DFT results

HSE06 run on Cd1 Hg2 Mg2 S8 Zn3 (#6) finished: volume = 23 Å³ per atom
MS2 run on Y3MnAl3Ge2 (P-62m) finished: density of states within about 0.4 eV of the Fermi level = 0.426 states/eV per atom, spin polarisation near the Fermi level = -34.75 %, largest spin moment on one atom = 2.322 μB
r²SCAN+D3(BJ) run on S5 Se5 Sn3 Zr2 (#8) finished: computed smallest direct gap = 0.874 eV
PBEsol run on Ba2HoNbO6 (barium holmium niobate) (#225) finished: net moment = 0.4 μB per atom